Computed values

r2SCAN meta-GGA run on Mg6In5Bi (#65) finished: colour CIELAB (L*) = 91, colour CIELAB (a*) = -1, colour CIELAB (b*) = -1, colour CIELAB (C*) = 2
r2SCAN meta-GGA run on Ta14NbSn (#65) finished: colour CIELAB (L*) = 76, colour CIELAB (a*) = 4, colour CIELAB (b*) = 5, colour CIELAB (C*) = 7
r²SCAN+rVV10 run on In2Bi (Cmcm) finished: colour CIELAB (L*) = 90, colour CIELAB (a*) = 0.00, colour CIELAB (b*) = -3, colour CIELAB (C*) = 3
r2SCAN meta-GGA run on TaNbW2 (P4/mmm) finished: colour CIELAB (L*) = 77, colour CIELAB (a*) = 4, colour CIELAB (b*) = 0.00, colour CIELAB (C*) = 4
r2SCAN meta-GGA run on Ba2AuIn (#11) finished: colour CIELAB (L*) = 74, colour CIELAB (a*) = -2, colour CIELAB (b*) = 12, colour CIELAB (C*) = 12
r2SCAN meta-GGA run on HfPd2Cu (#59) finished: colour CIELAB (L*) = 76, colour CIELAB (a*) = -1, colour CIELAB (b*) = 1, colour CIELAB (C*) = 2
r2SCAN meta-GGA run on LaAg2Sn2 (#11) finished: colour CIELAB (L*) = 78, colour CIELAB (a*) = 0.00, colour CIELAB (b*) = 1, colour CIELAB (C*) = 1
r2SCAN meta-GGA run on SrPd8Zn4 (#139) finished: colour CIELAB (L*) = 79, colour CIELAB (a*) = 2, colour CIELAB (b*) = 3, colour CIELAB (C*) = 4
r2SCAN meta-GGA run on NiTeS2 (#166) finished: colour CIELAB (L*) = 78, colour CIELAB (a*) = 0.00, colour CIELAB (b*) = 2, colour CIELAB (C*) = 2
r2SCAN meta-GGA run on Sc5GeO5 (#12) finished: colour CIELAB (L*) = 54, colour CIELAB (a*) = -1, colour CIELAB (b*) = -7, colour CIELAB (C*) = 7
r2SCAN meta-GGA run on LaCu3Al2 (#65) finished: colour CIELAB (L*) = 79, colour CIELAB (a*) = 0.00, colour CIELAB (b*) = -1, colour CIELAB (C*) = 1
r2SCAN meta-GGA run on Ni2RhPt3 (#123) finished: colour CIELAB (L*) = 87, colour CIELAB (a*) = 1, colour CIELAB (b*) = 3, colour CIELAB (C*) = 3
r2SCAN meta-GGA run on Mg2PdAgAu4 (#123) finished: colour CIELAB (L*) = 83, colour CIELAB (a*) = 6, colour CIELAB (b*) = 3, colour CIELAB (C*) = 7
r2SCAN meta-GGA run on Ru3IrGa4 (#47) finished: colour CIELAB (L*) = 66, colour CIELAB (a*) = -4, colour CIELAB (b*) = -9, colour CIELAB (C*) = 10
r2SCAN meta-GGA run on tetragonal palladium(II) oxide (#131) finished: colour CIELAB (L*) = 69, colour CIELAB (a*) = -3, colour CIELAB (b*) = -3, colour CIELAB (C*) = 4
r2SCAN meta-GGA run on WNi (#11) finished: colour CIELAB (L*) = 80, colour CIELAB (a*) = -1, colour CIELAB (b*) = 1, colour CIELAB (C*) = 2